{"formula": "spinel CdIn2O4", "sg": "Fd-3m", "xc": "HSE", "calculated band gap [eV]": 2.53}
{"formula": "AgInHfTe3", "sg": "Cmcm", "xc": "HSE", "calculated band gap [eV]": 0.37}
{"formula": "MgRu2Ge", "sg": "Cmcm", "xc": "HSE", "calculated band gap [eV]": 0.00}
{"formula": "GaCr(BO3)2", "sg": "R-3", "xc": "GW (G₀W₀@r2SCAN)", "calculated band gap [eV]": 4.95}
{"formula": "NaInSiF6", "sg": "P312", "xc": "HSE", "calculated band gap [eV]": 5.30}
{"formula": "YIr4Ge6", "sg": "I-42m", "xc": "r²SCAN", "calculated band gap [eV]": 0.00}
{"formula": "Fr2LiPuI6", "sg": "Fm-3m", "xc": "HSE", "calculated band gap [eV]": 2.92}
{"formula": "Fr3Ge2Cl7", "sg": "I4/mmm", "xc": "r2SCAN+rVV10", "calculated band gap [eV]": 1.41}
{"formula": "HfPd2Al5", "sg": "I4/mmm", "xc": "r²SCAN", "calculated band gap [eV]": 0.00}
{"formula": "BaMnVF7", "sg": "C2/c", "xc": "HSE", "calculated band gap [eV]": 3.38}
{"formula": "C24H26Br2Si2", "sg": "P-1", "xc": "r2SCAN+rVV10", "calculated band gap [eV]": 2.31}
{"formula": "Th(HPO3)2", "sg": "P-3m1", "xc": "HSE", "calculated band gap [eV]": 6.99}